Q: What does DFT (PBE) give for the (100) GaAlN2 surface (Pmn2_1, #31) (4.8-Å-thick slab)?
A: The surface energy is 2.00 J/m2.

Task: estimate the DFT-LDA result for the (0001) MgAl2 surface (P-3m1, #164) (7.2-Å-thick slab) (remark: doubtful: it includes the strain energy of another functional's geometry).
Answer: surface energy 1.07 J/m2

Q: What does MEAM (force field) give for the (110) B2 cobalt aluminide surface (Pm-3m, #221) (10.1-Å-thick slab)?
A: The surface energy is 1.77 J/m2.

Task: estimate the DFT (PBE) result for a (001)-oriented surface of Cu (copper) (10.7-Å-thick slab) (remark: doubtful: it includes the strain energy of another functional's geometry).
Answer: surface energy 1.65 J/m2
As measured, Cu (fcc, Fm-3m) has a mean surface energy of 1.75 J/m².

Task: estimate the DFT (PBE) result for the (010) MgZnO2 surface (Pmc2_1, #26) (11.4-Å-thick slab).
Answer: surface energy 0.91 J/m2

Task: estimate the PET-OMAD-S (machine-learned potential) result for the (10-10) HfNbAlC surface (P-3m1, #164) (5.5-Å-thick slab).
Answer: surface energy 2.44 J/m2

Q: What does DFT (PBE) give for the (10-10) 2H delafossite AuAlO2 surface (7.6-Å-thick slab)?
A: The surface energy is 0.84 J/m2.

Q: What does revPBE give for the (110) α-cesium chloride surface (Pm-3m, #221) (11.5-Å-thick slab) (remark: doubtful: it includes the strain energy of another functional's geometry)?
A: The surface energy is 0.05 J/m2.

Q: What does r2SCAN meta-GGA give for the (110) HfSnO4 surface (I4_1md, #109) (7.2-Å-thick slab)?
A: The surface energy is 1.53 J/m2.

Task: estimate the SevenNet-0 (machine-learned potential) result for the (100) surface of TiGeSb (P4/nmm) (5.5 Å film).
Answer: surface energy 1.01 J/m2

Task: estimate the SevenNet-0 (machine-learned potential) result for the (110) surface of KF (Fm-3m) (5.6 Å film).
Answer: surface energy 0.44 J/m2

Task: estimate the r2SCAN meta-GGA result for the (110) pyrite-type iridium oxide surface (3.4-Å-thick slab).
Answer: surface energy 2.01 J/m2

Task: estimate the r2SCAN meta-GGA result for the (110) NbVO4 surface (I4_1md, #109) (4.7-Å-thick slab) (remark: doubtful: it includes the strain energy of another functional's geometry).
Answer: surface energy 1.08 J/m2

Task: estimate the MACE-MPA-0 (machine-learned potential) result for the (010) surface of LaTaO4 (Cmc21) (7.5 Å film).
Answer: surface energy 0.68 J/m2

Task: estimate the r2SCAN meta-GGA result for the (10-10) surface of Mg2CdZn3O6 (P31m) (5.0 Å film).
Answer: surface energy 1.33 J/m2

Task: estimate the DFT (PBEsol) result for the (001) TiGe2O6 surface (C2, #5) (17.3-Å-thick slab).
Answer: surface energy 0.71 J/m2

Q: What does MACE-MPA-0 (machine-learned potential) give for the (010) NiCu5 surface (C2/m, #12) (5.4-Å-thick slab)?
A: The surface energy is 1.53 J/m2.

Task: estimate the DFT-LDA result for the (101) γ-titanium aluminide surface (9.2-Å-thick slab) (remark: doubtful: it includes the strain energy of another functional's geometry).
Answer: surface energy 1.97 J/m2

Task: estimate the PET-OMat-S (machine-learned potential) result for a (110)-oriented surface of AlAs (aluminum arsenide) (16.2-Å-thick slab).
Answer: surface energy 0.71 J/m2

Q: What does DFT (PBEsol) give for the (11-20) Ga2PSb surface (P3m1, #156) (6.1-Å-thick slab)?
A: The surface energy is 0.53 J/m2.

Task: estimate the SevenNet-0 (machine-learned potential) result for the (110) Pt3NiS4 surface (Pmmm, #47) (14.9-Å-thick slab).
Answer: surface energy 0.44 J/m2

Q: What does CHGNet 0.3.0 (machine-learned potential) give for the (001) V4GaS8 surface (F-43m, #216) (14.4-Å-thick slab)?
A: The surface energy is 0.16 J/m2.

Q: What does DFT (PBE) give for the (11-20) surface of Na6SiTe (P-6m2) (5.3 Å film)?
A: The surface energy is 0.21 J/m2.

Q: What does rigid-ion Morse (force field) give for the (110) anatase-type zirconia surface (4.2-Å-thick slab)?
A: The surface energy is 2.71 J/m2.
When ZrO2 (monoclinic, P21/c) is measured, the mean surface energy is 2.9 J/m² (surface enthalpy, hydrated surface, averaged over facets, calorimetry on nanoparticles).